Simulation summary

When Nd2CoMnO6 [P21/c] is calculated with r2SCAN+U, the volumetric mass density is 7.13 g/cm^3 and the signed distance to the hull of all other phases (positive above) is -68 meV/atom.

We ran r²SCAN on Li2SrH4 [Cmmm] and found that its volumetric mass density is 1.99 g/cm^3 and its signed distance to the hull of all other phases (positive above) is 118 meV/atom.